DFT results

CuMg₂GaS₄ (I4̄) | r2SCAN+rVV10 | total magnetic moment per atom 0.00 Bohr magnetons per atom
Pd₄Pt₃Cu₄ (C2/m) | r²SCAN | total magnetic moment per atom 0.00 Bohr magnetons per atom
Cs₂Cu₃ZrF₁₂ (P2₁/m) | r²SCAN (remark: the magnetic order is undecided) | total magnetic moment per atom 0.06 Bohr magnetons per atom
LiSi₂N₃ (Cmc2₁) | r²SCAN | total magnetic moment per atom 0.00 Bohr magnetons per atom
antifluorite Na2S (Fm-3m) | r2SCANh | total magnetic moment per atom 0.00 Bohr magnetons per atom
CsRbZnBrCl₃ (Pnma) | r²SCAN | total magnetic moment per atom 0.00 Bohr magnetons per atom
PrCuS2 (P21/c) | r²SCAN (remark: 4f moments left out) | total magnetic moment per atom 0.00 Bohr magnetons per atom
rutile osmium dioxide | r²SCAN | total magnetic moment per atom 0.00 Bohr magnetons per atom
TmPdSn (Pnma) | GGA-PBE (remark: 4f moments left out) | total magnetic moment per atom 0.00 Bohr magnetons per atom
RbAcS₂ (P6₃mc) | HSE06 | total magnetic moment per atom 0.00 Bohr magnetons per atom
Ba2Cd15Zn2 (R-3m) | r²SCAN | total magnetic moment per atom 0.00 Bohr magnetons per atom
CsCuBrCl2 (I4/mcm) | r2SCAN+rVV10 | total magnetic moment per atom 0.00 Bohr magnetons per atom
NiAs-type TiTe (P63/mmc) | GGA-PBEsol | total magnetic moment per atom 0.00 Bohr magnetons per atom
YMnIn (Pnma) | r²SCAN | total magnetic moment per atom 0.00 Bohr magnetons per atom
Li₃Ac₃P₄ (R3̄m) | r2SCAN+rVV10 | total magnetic moment per atom 0.00 Bohr magnetons per atom
SrLuInBr6 (P312) | GGA-PBE | total magnetic moment per atom 0.00 Bohr magnetons per atom
Hf₃Co₄Cu₂Al₃ (P3m1) | r²SCAN | total magnetic moment per atom 0.12 Bohr magnetons per atom
Cs2HfS3 (Cmcm) | r2SCANh | total magnetic moment per atom 0.00 Bohr magnetons per atom
Li₂VCl₄ (Cmmm) | r²SCAN | total magnetic moment per atom 0.00 Bohr magnetons per atom
ReMn (Pm3̄m) | r²SCAN | total magnetic moment per atom 1.06 Bohr magnetons per atom
TlB₂F₇ (C2) | r2SCAN0 | total magnetic moment per atom 0.00 Bohr magnetons per atom
Rb2TeBr2F4 (I4/mmm) | r2SCAN+rVV10 | total magnetic moment per atom 0.00 Bohr magnetons per atom
YbGa2 (Imma) | r²SCAN | total magnetic moment per atom 0.00 Bohr magnetons per atom
LaB3O6 (C2/c) | r²SCAN | total magnetic moment per atom 0.00 Bohr magnetons per atom